Computed values

Cu4As2S (#123); DFT (LDA); density of states within about 0.2 eV of the Fermi energy 0.531 states/eV per atom
LaScSi2O7 (C2); MACE-MPA-0+D3(BJ) (machine-learned potential) (remark: without LO-TO splitting); highest Γ-point phonon frequency 949 cm^-1
NbW3S2Se6 (P3m1); rev-vdW-DF2; mean atomic volume 20 Å³ per atom
2H-copper(I) gallium oxide; DFT-r2SCAN; lowest zone-center optical phonon frequency (negative if imaginary) 52.94 cm^-1
TaInPCl, sheet, -1.5% biaxial strain in its plane; MACE-MPA-0 (machine-learned potential); lowest zone-center optical phonon frequency (negative if imaginary) 26.47 cm^-1
cobalt dichloride, 2D form, uniaxial strain of -0.75% parallel to the shortest primitive vector; DFT-r2SCAN; lowest zone-center optical phonon frequency (negative if imaginary) 157.9 cm^-1
AuSn2Sb2 (P-3m1), at 2 GPa; DFT-PBE; lattice parameter a 3.342 angstrom; calculated density 8.992 g/cc; average nearest-neighbor distance ⟨d_NN⟩ 3.141 angstrom; first-shell ⟨d⟩ at the Sn site 3.248 angstrom
ordered LuTa0.5Nb0.5O4 (#71), uniaxial strain ε = +1.2% along [001]; DFT-r2SCAN; lattice parameter a 6.386 angstrom; b 6.853 angstrom; lattice constant c 7.116 angstrom; calculated density 8.018 g/cc; average nearest-neighbor distance ⟨d_NN⟩ 2.015 angstrom; minimum first-shell coordination distance d_min of Ta 1.953 angstrom
RbLaF4 (#166), biaxially strained by +1.6% in the (0001) plane; optB88-vdW; energy difference ΔE with respect to the unstrained lattice 3.230 meV per atom; average in-plane normal stress (+ tensile, − compressive) 1.641 GPa
PtLi4 (#229); PET-OMat-S (machine-learned potential) (remark: without LO-TO splitting); highest Γ-point phonon frequency 436 cm^-1
In5Ga2PAs6 (#160); PET-OMAD-S (machine-learned potential); mean atomic volume 26 Å³ per atom
Pb2HfTiO6 (R3m); MACE-MPA-0 (machine-learned potential); lowest zone-center optical phonon frequency (negative if imaginary) -30.93 cm^-1